First-principles data

Compound, System, Theory, Remark, Core-level Zn 2p binding-energy shift (relative to its element's mean in the defect-free film) [eV]
amorphous indium zinc oxide with an atomic In:Zn ratio of 1:1, "Zn atom (neighbours O at 1.88, 1.90 and 1.91 Å; nearest metal Zn at 2.70 Å; 2.88 Å from the defect) at interstitial H (charge +1; as a hydroxyl; nearest metals Zn at 2.5 Å, Zn at 2.5 Å, In at 2.6 Å, Zn at 2.9 Å and Zn at 2.9 Å)", HSE06 ΔSCF on r²SCAN geometries, "not checked against measurements; a learned potential made the glass; without the cell's charged background, about 0.2 eV higher per unit of positive charge", 0.85
amorphous In-Zn oxide (In:Zn = 2:1), "Zn atom (neighbours O at 1.97, 2.00 and 2.03 Å; H at 1.62 Å; nearest metal Zn at 2.70 Å; 1.62 Å from the defect) at an O vacancy holding one H (charge -1; as H on metal; the missing O was bonded to 2 In and 2 Zn; nearest metals Zn at 2.1 Å, Zn at 2.2 Å, In at 2.5 Å, In at 2.5 Å and In at 3.2 Å)", LAK ΔSCF on r²SCAN geometries, "not checked against measurements; a learned potential made the glass; the structure isn't a minimum in HSE06; it may ionize in a larger cell; metals trap two of the electrons, and in HSE06 such forms are almost never as stable as charge +1; includes a lasting rearrangement of the glass; without the cell's charged background, about 0.2 eV higher per unit of positive charge", 0.36
amorphous gallium zinc oxide with an atomic Ga:Zn ratio of 1:5, "Zn atom (neighbours O at 1.92, 2.00, 2.14 and 2.41 Å; H at 1.61 Å; nearest metal Zn at 2.92 Å; 1.61 Å from the defect) at interstitial H (charge -1; as H on metal; nearest metals Zn at 1.6 Å, Zn at 1.6 Å, Zn at 2.8 Å, Zn at 2.9 Å and Zn at 3.2 Å)", r²SCAN ΔSCF, "not checked against measurements; a learned potential made the glass; usually not the lowest form at this charge; includes a lasting rearrangement of the glass; without the cell's charged background, about 0.2 eV higher per unit of positive charge", -0.21
amorphous Ga-Zn oxide (Ga:Zn = 1:1), "Zn atom (with a share of the trapped electrons; neighbours O at 1.94 and 1.98 Å; nearest metal Zn at 2.58 Å; 2.56 Å from the defect) at an O vacancy holding one H (charge -1; as H on metal; the missing O was bonded to 1 Ga and 3 Zn; nearest metals Ga at 1.8 Å, Zn at 2.6 Å, Zn at 2.6 Å, Zn at 2.7 Å and Ga at 2.8 Å)", r²SCAN ΔSCF, "not checked against measurements; a learned potential made the glass; metals trap two of the electrons; includes a lasting rearrangement of the glass; without the cell's charged background, about 0.2 eV higher per unit of positive charge", 0.60